{"formula": "low-density amorphous structure of InGaZnO4 at 5.53 grams per cubic centimetre", "case": "O atom (bonded to 2 In, 1 Ga and 1 Zn at 1.87 to 2.50 Å), defect-free quenched configuration #6", "xc": "LAK on r2SCAN geometries", "remark": "such values missed their lab check; a learned potential made the glass", "¹⁷O quadrupole coupling C_Q (eQV_zz/h) [MHz]": -2.70}